{"formula": "TlHfH2Cl8", "sg": "C2/m", "xc": "r²SCAN+rVV10", "3p-projected electron count per Cl site in the occupied bands": 5.3, "chlorine 3p band centre (filled states only, Fermi level at zero) [eV]": -2.74}
{"formula": "K3NdV2O8", "sg": "P2_1/m, No. 11", "xc": "r2SCAN", "valence-band hole effective mass at an angle of 5° to a [m₀]": 9.5, "hole effective mass along [010] [m₀]": 11, "hole effective mass at 5° from the normal to the ab plane [m₀]": 20}
{"formula": "V6PdSn", "sg": "Pm-3", "xc": "r2SCAN", "average QTAIM charge of V [e]": 0.51, "average QTAIM charge of Pd [e]": -1.73, "average QTAIM charge of Sn [e]": -1.30}
{"formula": "YbFe4Al8", "sg": "I4/mmm, No. 139", "xc": "r2SCAN", "5d-projected electron count per Yb site in the occupied bands": 2.4, "ytterbium 5d band centre (filled states only, Fermi level at zero) [eV]": -3.20, "4f-projected electron count per Yb site in the occupied bands": 13.7, "ytterbium 4f band centre (filled states only, Fermi level at zero) [eV]": -0.41, "3d-projected electron count per Fe site in the occupied bands": 6.9, "iron 3d band centre (filled states only, Fermi level at zero) [eV]": -2.32}